Simulation summary

According to HSE06 with spin–orbit coupling, electrons in Sr3ZnPtO6 (R-3c) has a S (600 K, doping 1e+18 cm⁻³) of -834 μV/K, a S (600 K, doping 1e+19 cm⁻³) of -636 μV/K, a S (600 K, doping 1e+20 cm⁻³) of -440 μV/K and a S (600 K, doping 1e+21 cm⁻³) of -255 μV/K.
According to r2SCAN, La3AgSiS7 (P6_3, No. 173) has an average on-site harmonic force constant for silver of 101 N/m, an average on-site harmonic force constant for lanthanum of 107 N/m, an average on-site harmonic force constant for silicon of 301 N/m and an average on-site harmonic force constant for sulfur of 122 N/m.
According to r2SCAN, ordered Hf0.5Zr0.5O2 (I4_1md, No. 109) (temp. 300 K) has an intragrain lattice thermal conductivity along a for a grain size of 100 nm of 3.0 W m-1 K-1, a b-axis lattice thermal conductivity of a single 100 nm grain of 3.0 W m-1 K-1 and a grain-interior phonon thermal conductivity parallel to c at 100 nm grain size of 2.6 W m-1 K-1.
According to r2SCAN, SrV2O6 (C2/c, No. 15) has a highest polar LO phonon frequency of 1034 cm-1.
According to HSE06, Sr4Al6CrO16 (I-4m2, No. 119) has an optical permittivity ε_opt of 2.56, a refractive index of 1.60, a refractive index anisotropy (Δn) of 0.006, a R (below Eg) of 0.053 and an electronic part of the polarisability (αel) of 34.5 Å³ per formula unit.
According to r2SCAN, Hf2TiO6 (P4_2/mnm, No. 136) (temp. 600 K) has an upper cut-off frequency enclosing 50% of the integrated spectral thermal conductivity κ(ω) of 72 cm-1 and an upper cut-off frequency enclosing 90% of the integrated spectral thermal conductivity κ(ω) of 264 cm-1.
According to r2SCAN+U, NiSO4 (Cmcm, No. 63) (temp. 600 K) has a third- to second-order force ratio F3/F2 in percent at classical thermal displacements of 18, a 4ph percentage of the scattering rate of heat-carrying modes of 15 and a coherence contribution to lattice thermal conductivity in percent of 7.
At the r2SCAN with spin–orbit coupling level, conduction electrons in Hf(SO4)2 (Pnma, No. 62) shows a S (600 K, doping 1e+18 cm⁻³) of -722 μV/K, a S (600 K, doping 1e+19 cm⁻³) of -523 μV/K, a S (600 K, doping 1e+20 cm⁻³) of -325 μV/K and a S (600 K, doping 1e+21 cm⁻³) of -131 μV/K.